DFT results

| Compound | Theory | Remark | Result |
|---|---|---|---|
| Ca on Ga2AsSb(001) | r2SCAN with HSE06 band edges | this method failed a lab check: a barrier's change between two contacts on one III–V crystal; this method failed a lab check: a barrier's change between two nitrides or other such compounds on Si or Ge | Schottky barrier Φn -0.10 eV; Schottky barrier Φp 0.51 eV |
| TiO1.22N0.52 gate dielectric on GaN | r2SCAN with hybrid band edges | a learned potential made the glass; this method failed a lab check: barrier for electrons | conduction band offset (insulator relative to the semiconductor) 0.073 eV |